First-principles data

formula & system & method & remark & result \\
\hline
amorphous InGaZnO$_{4}$ (a-InGaZnO$_{4}$) & O vacancy holding two H (charge +1; as two H on metals; the missing O was bonded to 1 Ga and 2 Zn; nearest metals Zn at 1.7 Å, Zn at 2.6 Å, Ga at 3.5 Å, Zn at 3.5 Å and Zn at 3.5 Å) & HSE06 on r2SCAN geometries & not checked against measurements; a learned potential made the glass; this form is never the stable one in HSE06 & standard deviation of the whole ESR pattern from In, Ga and H hyperfine splittings 16.1 mT; standard deviation of the whole ESR pattern from In, Ga and H hyperfine splittings (without the nucleus that adds most) 8.9 mT; participation ratio of the spin (as a share of a cell of about 170 atoms) 0.033 \\
the gas-phase ion-pair formation e⁻ + GaH3(PMe3) → GaH3⁻ + PMe3⁺ + e⁻ & - & CCSD(T)//ωB97X-D3(BJ) & not checked against measurements & thermochemical threshold energy at 0 K 8.55 eV \\
Ta(CH3OH)(CH3O)2(NH2) adsorbed on N-terminated ε-TaN(10-11) & - & rev-vdW-DF2 & - & Ta-N bond length within the adsorbate 2.18 Å \\
single molybdenum adatom on suspended monolayer TaS$_{2}$ (1H polytype) without defects & - & RPBE on rev-vdW-DF2 geometries & the same calculation in r2SCAN+rVV10 missed its lab check & binding energy (at its deepest site, against the free atom, positive if bound) 4.01 eV; energy relative to the free atom (at the transition state for passing through) -1.71 eV \\
second transition state in the aqueous cleavage of the Si-C bond of Si(OH)3-CH2NH2 (a cluster model of a low-k film, as made or after a plasma) by OH⁻ & 3 further explicit waters, etchant at 1 mol/L, associative path; at this point: Si-C breaks and H transfer & B3LYP-D4/C-PCM & - & Si-C distance (bond to the leaving group) 2.699 Å; magnitude of the imaginary frequency 224 cm-1 \\
the reaction vtms* → Si(CH3)2(CHCH2)* + CH3* on Al-terminated θ-CuAl2(001) & vtms: vinyltrimethylsilane, SiC5H12 & harmonic transition-state theory on optB88-vdW//rev-vdW-DF2 & the same calculation in rev-vdW-DF2 missed its lab check on barriers & log10 of the forward rate constant in s⁻¹ (200 °C) -5.1; log10 of the forward rate constant in s⁻¹ (300 °C) -2.0; log10 of the forward rate constant in s⁻¹ (400 °C) 0.2; log10 of the backward rate constant in s⁻¹ (300 °C, per site at unit coverages) -1.6; log10 of the reaction probability per collision from the gas (300 °C) -6.6 \\
1L-WSSe on 1L-WSe$_{2}$ (AbA/BaB, S-W-Se bottom to top) & sites lettered from the bottom, anions in capitals, strained to a common lattice & optB86b-vdW & not checked against measurements & valence band maximum relative to the vacuum above -4.594 eV; conduction band minimum relative to the vacuum above -3.624 eV \\
gas-phase dissociation GaMe2(SiMe3) → GaMe(SiMe3) + CH3 & - & ωB97M-V//ωB97X-D3(BJ) & not checked against measurements & bond dissociation energy at 0 K 3.12 eV \\
two-atom system of uncharged Al and Ca in free space & lowest electronic state found, classical scattering by the repulsive part of the potential, by centre-of-mass energy & scalar-relativistic ωB97M-V & not checked against measurements & momentum-transfer cross section (at 100 eV) 3.36 Å²; momentum-transfer cross section (at 300 eV) 1.75 Å²; momentum-transfer cross section (at 1000 eV) 0.757 Å²; momentum-transfer cross section (at 3000 eV) 0.325 Å² \\
amorphous Ga-Zn oxide (Ga:Zn = 1:1) & Ga atom (with a share of the trapped electrons; neighbours O at 1.82, 1.92 and 1.96 Å; nearest metal Zn at 2.43 Å; 1.38 Å from the defect) at an O vacancy (charge 0; the missing O was bonded to 2 Ga and 1 Zn; nearest metals Ga at 1.4 Å, Zn at 1.8 Å, Ga at 2.1 Å, Ga at 3.3 Å and Zn at 3.3 Å) & LAK ΔSCF on r2SCAN geometries & not checked against measurements; a learned potential made the glass & core-level Ga 2p binding-energy shift (relative to its element's mean in the defect-free film) -0.42 eV \\
Cl adsorbed on clean Si(100)-p(2×2) with tilted dimers, 5.1 atoms/nm² & removal of one surface atom as SiCl2(g), 1.18 nm² cell & HSE06//r2SCAN+rVV10 & not checked against measurements; an upper bound & removal energy (at the easiest site found, with any ligands taken from the surface) 5.10 eV \\
dissociative electron attachment to gas-phase CClBr yielding Br⁻ and CCl & - & B2GP-PLYP-D3(BJ)//ωB97X-D3(BJ) & not checked against measurements & thermochemical threshold energy at 0 K -0.70 eV \\